crystal, theory, first-electron lattice relaxation energy E_rel [eV], optical ionization energy of the first trapped electron [eV], U_eff [eV]
fourfold vacancy beside La in polar HfO2 at Δμ(O) = −2 eV, hybrid DFT (HSE06), 1.31, 3.46, 0.356